PBEsol gives W6PtRh (space group P4/mmm, No. 123) (at a pressure of 4.5 GPa) an average volume per atom of 15 Å³/atom. r2SCAN gives Mn5In (space group Cmmm, No. 65) (+2% axial strain along [010] at fixed cross-section) (remark: doubtful: it relaxed to a cell whose proportions differ from the given one's by over 8%) a mean density of states in a window of roughly ±0.2 eV centred on EF of 0.550 states/eV per atom, a spin polarization ratio near the Fermi energy of -29.33 %, a max. atomic spin moment ms of 4.108 Bohr magnetons, a strain energy per atom of 2.281 meV/atom and a σ_uniaxial (tensile > 0) of 1.993 GPa. HSE06 predicts that Na4TeO5 (space group I4, No. 79) (ε_biax = +1% in the (110) plane) has a calculated smallest direct gap of 3.769 eV, a strain energy per atom of 0.762 meV/atom and a ⟨σ∥⟩ (tension positive) of 0.916 GPa. optB88-vdW gives SrTlO6I (space group P312, No. 149) a C33 of 81.78 GPa, a C44 of 34.07 GPa, a Poisson's ratio (Voigt–Reuss–Hill average) of 0.324, a speed of sound (longitudinal, polycrystalline) of 4.478 km s⁻¹, a transverse wave speed cT in a polycrystalline solid of 2.287 km s⁻¹ and a θD from elastic constants of 301.7 K. mBJ gives Mg2Hg3ZnS6 (space group P3m1, No. 156) (at a pressure of 2 GPa) a calculated band gap of 1.6 eV. PBEsol predicts that In6AlSb7 (space group R3m, No. 160) (+1.5% axial strain along [1-100] at fixed cross-section) has a strain energy per atom of 1.782 meV/atom and a σ_uniaxial (tensile > 0) of 1.122 GPa. AM05 predicts that KNaPH (space group P3m1, No. 156) (+1.5% uniaxial strain parallel to [11-20]) has an average volume per atom of 23 Å³/atom. PBEsol predicts that La2NAs (space group P4/mmm, No. 123) has a mean density of states in a window of roughly ±0.2 eV centred on EF of 0.168 states/eV per atom, a Fermi-surface average of vF of 2.667 10⁵ m/s, a Hill shear modulus of 53.31 GPa, a Hill Young's modulus EH of 133.0 GPa, a C11 of 155.6 GPa and a C12 of 69.62 GPa. mBEEF predicts that SiO2 (silicon(IV) oxide) (space group P-3m1, No. 164) has a median optical transition energy of 15.35 eV. optPBE-vdW predicts that In2SnO (space group P63/mmc, No. 194) has an average volume per atom of 22 Å³/atom. r2SCAN gives MgV5O12 (space group C2) (-2% uniaxial strain along [100]) an average volume per atom of 13 Å³/atom. LDA (VWN) predicts that B2 TiAu (space group Pm-3m, No. 221) (at a pressure of 2.5 GPa) (remark: doubtful) has a net magnetic moment μ of 0.0 μB/atom. r2SCAN gives K7NaO4 (space group Imm2) an average volume per atom of 24 Å³/atom. LDA gives LiInGeS4 (space group I-4, No. 82) a calculated smallest direct gap of 2.443 eV. HSE06+D3 predicts that C22H24S2 (space group P-1, No. 2) (at a pressure of 1.5 GPa) has a longest S bond length in the first coordination shell of 1.733 Å and a ΔV/V0 of -9.818 %. HSE06 predicts that La2PdZnSb2O2 (space group P-4m2) has a calculated band gap of 0.0 eV. HSE06 gives Fe3Co3Ni4 (space group P3m1) an average volume per atom of 12 Å³/atom. PBEsol gives FeCu7 (space group I4/mmm, No. 139) a heat of formation of 0.1 eV atom⁻¹. SevenNet-l3i5 (machine-learned potential) predicts that Pb2TiBiSe6 (space group R-3, No. 148) (ε_biax = -3% in the (0001) plane) has an average volume per atom of 28 Å³/atom. TASK predicts that SrSbO3 (space group C2/m, No. 12) has a median optical transition energy of 7.223 eV. HISS predicts that Na3MnCl5 (space group I4/mcm, No. 140) has a softest optical mode frequency at q = 0 (negative if unstable) of -74.47 cm^-1. MACE-MPA-0 (machine-learned potential) gives TiMoN2 (space group R-3m, No. 166) a bulk modulus of 278 GPa. SCAN+rVV10 predicts that SrCF (space group C2/m, No. 12) (-4.5% equibiaxial strain in (001), other strain components zero) has an effective mass of electrons of 0.80 m₀. PBEsol+DMFT predicts that Mo3MnIr4 (space group Cmmm) (on the lattice of V3MnIr4) has a calculated band gap of 0.0 eV. r2SCAN gives ZrGa12 (space group Fm-3m, No. 225) (remark: without LO-TO splitting) a highest-frequency Γ mode without LO–TO splitting of 322 cm^-1. LDA gives CsCrSb2S7 (space group C2, No. 5) (120° spin-spiral state) a net magnetic moment μ of 0.0 μB/atom. CAM-B3LYP predicts that 8H-SiC (space group P63mc) (+1.8% shear strain between [11-20] and [1-100]) has a calculated smallest direct gap of 7.114 eV and a median optical transition energy of 12.07 eV. In experiments on unstrained SiC (cubic, F-43m), the smallest direct gap is 6.0 eV (300 K). BLYP gives Nb2Mo2CN3 (space group P3m1, No. 156) (+2.4% uniaxial strain parallel to [0001]) a calculated band gap of 0.0 eV. HSE06 predicts that Ga2Al8P4Sb5As (space group C2, No. 5) (ε_biax = -1% in the (001) plane) has a lattice parameter along the a axis of 5.767 Å, a cell length b of 28.94 Å, a c of 5.879 Å, a density of 3.936 g/cc, an average nearest-neighbor distance of 2.471 Å and a shortest Ga nearest-neighbour distance of 2.430 Å. PBEsol gives LiBGeS4 (space group C2) an E_rel (reference: I-4 ordering, 100% unlike pairs) of 128.2 meV/atom. WC gives AlWTiHf2N5 (space group Imm2) a mean density of states in a window of roughly ±0.2 eV centred on EF of 0.371 states/eV per atom. PET-OMAD-S (machine-learned potential) gives Zn7MgSe7Te (space group P3m1) (remark: without LO-TO splitting) a highest-frequency Γ mode without LO–TO splitting of 320 cm^-1.